Simulation summary

DFT-r2SCAN run on W [#223], Cl interstitial, ground-state configuration, Cl adjacent to 5 W finished: Bader charge of Cl = -1.10 e, Bader volume of Cl = 12.3 Å³
r2SCAN on r2SCAN+rVV10 geometries run on bare, unpassivated (10-10) GaN, Cl atom (bonded to Ga of the surface) of reacted Cl2 (split into Cl (on N) and Cl (on Ga)), 1.01 nm⁻² coverage (remark: other products may be lower) finished: Bader charge of Cl (ground state) = -0.61 e, Bader charge of Cl (with the core hole, counting its charge) = 0.11 e, adsorbate's gain of Bader electrons with the core hole (which overstates the charge transfer) = 0.27